Q: What does DD-RSH-CAM give for CaLi$_{2}$Na$_{2}$P$_{2}$ (R-3m)?
A: The calculated difference between the lowest direct and fundamental band gaps (E$_{dir}$ − E$_{g}$) in DD-RSH-CAM is 0.14 eV.

Task: estimate the DD-RSH-CAM with spin-orbit coupling result for ZnLiI$_{5}$ (P1).
Answer: calculated difference between the lowest direct and fundamental band gaps (E$_{dir}$ − E$_{g}$) in DD-RSH-CAM 0.13 eV

Q: What does DD-RSH-CAM with spin-orbit coupling give for BaMgSi (Pnma)?
A: The calculated difference between the lowest direct and fundamental band gaps (E$_{dir}$ − E$_{g}$) in DD-RSH-CAM is 0.02 eV.

Q: What does DD-RSH-CAM with spin-orbit coupling give for ScOI (C2/m)?
A: The calculated difference between the lowest direct and fundamental band gaps (E$_{dir}$ − E$_{g}$) in DD-RSH-CAM is 0.44 eV.

Q: What does DD-RSH-CAM with spin-orbit coupling give for GaZnSiAs$_{3}$ (Cm)?
A: The calculated difference between the lowest direct and fundamental band gaps (E$_{dir}$ − E$_{g}$) in DD-RSH-CAM is 0.20 eV.

Task: estimate the DD-RSH-CAM with spin-orbit coupling result for Sn$_{2}$TeI$_{2}$ (R-3m).
Answer: calculated difference between the lowest direct and fundamental band gaps (E$_{dir}$ − E$_{g}$) in DD-RSH-CAM 0.00 eV

Task: estimate the DD-RSH-CAM with spin-orbit coupling result for AlLiCs$_{2}$P$_{2}$ (Ibam).
Answer: calculated difference between the lowest direct and fundamental band gaps (E$_{dir}$ − E$_{g}$) in DD-RSH-CAM 0.18 eV

Task: estimate the DD-RSH-CAM with spin-orbit coupling result for CaICl (P2$_{1}$3).
Answer: calculated difference between the lowest direct and fundamental band gaps (E$_{dir}$ − E$_{g}$) in DD-RSH-CAM 0.00 eV

Q: What does DD-RSH-CAM with spin-orbit coupling give for CsBi2F7 (Cmm2)?
A: The calculated difference between the lowest direct and fundamental band gaps (E$_{dir}$ − E$_{g}$) in DD-RSH-CAM is 0.07 eV.

Task: estimate the DD-RSH-CAM with spin-orbit coupling result for IrAgCs$_{2}$F$_{6}$ (Fm-3m).
Answer: calculated difference between the lowest direct and fundamental band gaps (E$_{dir}$ − E$_{g}$) in DD-RSH-CAM 0.00 eV

Task: estimate the DD-RSH-CAM with spin-orbit coupling result for KSnH3 (Cm).
Answer: calculated difference between the lowest direct and fundamental band gaps (E$_{dir}$ − E$_{g}$) in DD-RSH-CAM 0.60 eV

Q: What does DD-RSH-CAM with spin-orbit coupling give for alpha-BiB$_{3}$O$_{6}$ (C2)?
A: The calculated difference between the lowest direct and fundamental band gaps (E$_{dir}$ − E$_{g}$) in DD-RSH-CAM is 0.17 eV.